Computed values

| crystal | space group | theory | calculated density [g cm⁻³] | mean NN distance [Å] | unit-cell parameter a [Å] | cell parameter along the c axis [Å] | mean Mg–neighbor distance (3 nearest neighbors) [Å] |
|---|---|---|---|---|---|---|---|
| Mg2HfSnO6 | #146 | DFT-PBEsol | 6.532 | 2.034 | 5.250 | 14.12 | 2.043 |